Simulation summary

* dissociation of adsorbed SiI3CH2CHCH2 into adsorbed CH2CHCH2 and SiI3 on Ni/Si-terminated NiSi(010) (lattice parameters b < a < c): harmonic transition-state theory on optB88-vdW//rev-vdW-DF2 (remark: the same calculation in rev-vdW-DF2 missed its lab check on barriers; an adsorbate has partly split; only an estimate, as no saddle converged) log10(k_rev/s⁻¹) at 300 °C, per site at unit coverages 0.4
* monoclinic ZrO2 [P21/c], Cl on O's site next to Nb on Zr's site, charge -1, spin 1/2, on the O site with 3 Zr at a mean 2.09 Å, about C1 symmetry, nucleus: Zr with 7 O at 2.11 to 2.31 Å, 3.02 Å from the atom with the most spin: HSE (remark: hardly checked against measurements for such a metal; the isotropic part is numerically unsure by about 3 MHz; the isotropic part lacks core polarization) isotropic hyperfine parameter a for zirconium-91 -6.99 MHz
* abstraction reaction IrF6 + GeH3 → IrF5 + GeH3F in the gas phase: ωB97X-D3(BJ) Ir–F interatomic distance for the bond that reacts in the first reactant 1.83 angstrom, MBO of the reacting Ir–F bond in reactant 1 0.96, first reactant's Hirshfeld charge on iridium 0.87 e
* alpha-Al2O3 [R-3c], tellurium replacing oxygen, net spin 0 μB at charge 0 and 1 μB at charge -1: HSE (remark: one charge is never the lowest (negative U); such values missed their lab check) relaxation energy in charge state 0, from the equilibrium geometry of charge state -1 2.62 eV
* amorphous InGaZnO4 with an areal OH density of 6.9 groups/nm², reaction O-H* + O-GaMe2* → (O)2GaMe* + CH4 (later ligand exchange; following O-H* + GaMe3 → O-GaMe2* + CH4; the grafted Ga is bonded to two O of the surface), 1.16 nm² cell: rev-vdW-DF2//r2SCAN+rVV10 (remark: r2SCAN+rVV10 missed its lab check on barriers; one patch of a glass that a learned potential made; other bonds change too; the ligand first passes to the surface, so it's no direct exchange) activation energy (largest minimum-to-saddle rise) 1.41 eV, back-reaction barrier (largest minimum-to-saddle climb) 1.09 eV
* bare Cu(111), Cl atom (bonded to 3 Cu of the surface) of the adsorbed product of the step TaCl5 → TaCl4* + Cl*, coverage 1.14 per nm²: r2SCAN+rVV10 (remark: the product may have lower forms) closest Cl–Cu contact distance to the surface 2.33 angstrom, longest Cl–Cu bond length to the surface 2.41 angstrom, Δz above the uppermost heavy atom of the adsorbate-free surface 1.9 angstrom
* the aqueous cleavage of the Si-C bond of Si(OH)3-CH3 (a cluster model of a low-k organosilicate) by water, 4 further explicit waters, in pure water, direct path with no adduct: ωB97M-V/C-PCM//B3LYP-D4 (remark: this method missed its lab check; the change with temperature is unreliable) lg(k/s⁻¹) per bond from Eyring theory in pure H2O at 80 °C -20.3, lg(k/s⁻¹) per bond from Eyring theory in pure H2O at 160 °C -16.1
* F adsorbed on Al/Co-terminated CoAl(110), the most weakly bound atom of an adsorbed layer of 4.4 F atoms/nm² (3 per cell), with the others left on the surface, most stable site: rev-vdW-DF2 lowest of the three vibrational frequencies of F (host atoms fixed) 157 cm^-1, middle of the three vibrational frequencies of F (host atoms fixed) 186 cm^-1, highest of three vibrational eigenfrequencies with only the F atom free to move 335 cm^-1